crystal	symmetry	case	functional	remark	relative energy E_rel (reference: Pa-3 structure) [meV per atom]
fluorite RuO₂	-	-	GFN1-xTB (tight binding)	-	263.5
fluorite HfO₂	-	-	DFT (PBE)	-	-57.03
gamma-CuBr	F-43m	-	WC	doubtful: it includes the strain energy of another functional's geometry	-30.44
HAlO₂	Pmn2₁	-	DFT (PBE)	-	-146.7
Bi₂Pt	P-3m1	P-3m1 starting geometry	PET-MAD-S 1.6 (machine-learned potential)	-	58.52
MgF₂	Imma	C2/m starting geometry	DFT (PBE)	-	27.67